{"compound": "V_O centre in the near-interface region of the SiO2/4H-SiC(11-20) system", "system": "2.2 Å from interface 2 in a-SiO2, coordinated by 2 Si", "method": "HSE06", "remark": "one site in one model; shallow levels aren't counted", "charge state stable throughout the bandgap of 4H-SiC [e]": 0.00}